DFT results

ordered CsTlI1.5Cl1.5 in R3m by DFT (PBEsol) → hole effective mass mh* harmonically averaged over directions 0.661 m_e
TaVSe5 in Pm, +2% biaxial strain in the (001) plane by PBE+D3(BJ) (remark: doubtful: the gap is so narrow that the bands may be inverted) → hole effective mass mh* harmonically averaged over directions 1.465 m_e
YAlBN3 in P3m1 by AM05 → hole effective mass mh* harmonically averaged over directions 0.888 m_e
Na3NbO8 in I-42m, (001) plane strained biaxially by +1% by DFT (PBE) (remark: doubtful) → hole effective mass mh* harmonically averaged over directions 5.851 m_e
SnSi5C6 in Cm, +2.4% biaxial strain in the (001) plane by DFT (PBEsol) → hole effective mass mh* harmonically averaged over directions 0.562 m_e, strain energy Es 15.62 meV atom⁻¹, mean in-plane stress σ∥ (positive = tensile) 9.017 GPa
ZrTeO4 in Cmmm by DFT (PBE) (remark: doubtful) → hole effective mass mh* harmonically averaged over directions 2.139 m_e
ordered W0.5Mo0.5Se1.5Te0.5 in P3m1, (0001) plane strained biaxially by -3.6% by DFT-LDA → hole effective mass mh* harmonically averaged over directions 3.354 m_e
cubic SrHfO3 in Pm-3m, at 3 GPa by DFT (PBE) (remark: doubtful) → hole effective mass mh* harmonically averaged over directions 1.242 m_e